Calculated properties

Q: What does GW (G0W0 from r2SCAN) give for SbInO3 (space group Pnma) (shear strain of +1.2% between the [010] and [001] directions)?
A: The calculated smallest direct gap is 3.058 eV.

Q: What does DFT (r2SCAN) give for PdAgSn6 (space group R-3)?
A: The energy of formation is 0.03 eV/atom.

Q: What does DFT (PBEsol) give for ZrVMo2N4 (space group P3m1)?
A: The volume is 9.9 Å³/atom.

Q: What does SevenNet-l3i5 (machine-learned potential) give for TaPd3Rh5 (space group Imm2)?
A: The bulk modulus is 225 GPa.

Task: estimate the DFT-LDA result for ZrFe5B2 (space group Immm) (without spin polarization).
Answer: volume 10.0 Å³/atom

Q: What does DFT (PBEsol) give for AuCd5Ga4 (space group R-3m)?
A: The bulk modulus is 62 GPa.

Task: estimate the rVV10 result for C22H32Se4 (space group P-1).
Answer: energy of formation -0.08 eV/atom

Task: estimate the DFT (PBEsol) result for Pb6SnSTe6 (space group R3m).
Answer: volume 31.9 Å³/atom

Q: What does DFT (PBEsol) give for ordered Ag2Si0.5Ge0.5S3 (space group P1) (under uniaxial strain of -1% in the [100] direction)?
A: The volume is 20.9 Å³/atom.

Task: estimate the DFT (r2SCAN) result for ordered W1.5Mo0.5Si (space group Fmm2) (under uniaxial strain of +1% in the [100] direction).
Answer: density of states within about 0.2 eV of the Fermi level 0.590 states/eV per atom, energy relative to the unstrained cell 1.530 meV/atom and uniaxial stress, positive in tension 3.295 GPa

Q: What does DFT (r2SCAN) give for Sc3Y2Ga2N7 (space group R3m) (+1.2% isotropic strain within the (0001) plane)?
A: The mean electron mass is 0.41 m_e.

Task: estimate the hybrid DFT (HSE06) result for ordered Zr0.75Ti0.25Pd3 (space group P-3m1).
Answer: calculated band gap 0.00 eV

Q: What does DFT (PBEsol) give for Cs2SnBr4I2 (space group I4/mmm) (remark: doubtful)?
A: The hole mass (harmonic mean over directions) is 0.887 m_e.

Task: estimate the DFT (PBEsol) result for YMn2Co2 (space group I4/mmm) (fixed YTi2Co2 cell).
Answer: density of states within about 0.2 eV of the Fermi level 1.511 states/eV per atom, spin polarisation near the Fermi level 33.88 % and largest spin moment on one atom 2.783 μB

Q: What does r2SCAN+rVV10 give for ordered PbSn3Se3.5S0.5 (space group Cm) (+2% isotropic strain within the (010) plane)?
A: The lattice constant a is 12.94 Å, the lattice constant b is 8.380 Å, the lattice constant c is 8.797 Å, the density is 6.399 g/cm³, the mean distance to the nearest neighbour is 2.725 Å and the shortest distance from Se to its first shell of neighbours is 2.692 Å.

Task: estimate the DFT (PBEsol) result for Fe2Co2In (space group R-3m) (remark: without LO-TO splitting).
Answer: top optical phonon 262 cm-1